[one-shot HSE06 on r2SCAN+rVV10 orbitals and geometries] a free-standing (100) film of 6 cation layers cut from polar orthorhombic (Pca21) Hf0.5Zr0.5O2, polar axis c, Hf and Zr in alternate planes, 1×2 cell, bare, doped with 2 In for Hf and 1 O vacancy per 51 Å² cell, dopants in the second cation layer at the face with the lower vacuum level before doping (remark: the same calculation in r2SCAN+rVV10 missed its lab check; the doped film is only metastable with the dopants in the middle; includes a rearrangement of a face with the dopants in the middle): segregation energy from the film's middle (negative if favorable) = -0.090 eV per In